First-principles data

| Crystal | Space group | System | Method | Result |
|---|---|---|---|---|
| Ge2MoO6 | C2/c | - | G0W0@HSE06 | minimum spin-conserving direct band gap (HSE06+G0W0) 2.67 eV; exchange splitting of the conduction band minimum from G0W0 on top of HSE06 0.71 eV; QP energy gap E_g from HSE06-based G0W0 2.66 eV; energy separation between spin-up and spin-down valence band maxima from one-shot GW on HSE06 2.71 eV |
| BiIn2Se | P-3m1 | (11-23) surface | r²SCAN+rVV10 | electron work function 4.8 eV |
| V5Mn4Os | P4/mmm | - | DFT (r2SCAN) | enthalpy of formation -0.3 eV atom⁻¹ |
| Sr3As4 | Fdd2 | - | r²SCAN+rVV10 | density 4.72 g/cm³; E_hull (compound itself excluded from the hull) -11 meV per atom; crystal binding energy relative to isolated atoms 3.75 eV atom⁻¹ |